Calculated properties

BEEF-vdW run on BiAsSe (No. 12), pressurized to 2 GPa finished: lowest zone-centre optic mode frequency (negative when imaginary) = -40.54 cm-1
SevenNet-l3i5 (machine-learned potential) run on BN (F-43m), +1.5% shear strain between [110] and [001] finished: lowest zone-centre optic mode frequency (negative when imaginary) = 785.1 cm-1
PBEsol run on LiAgZnSiSe4 (No. 82) finished: lowest zone-centre optic mode frequency (negative when imaginary) = 47.34 cm-1
PBEsol run on TaMo4 (No. 87), under biaxial strain of +3.6% in the (001) plane finished: lowest zone-centre optic mode frequency (negative when imaginary) = 140.7 cm-1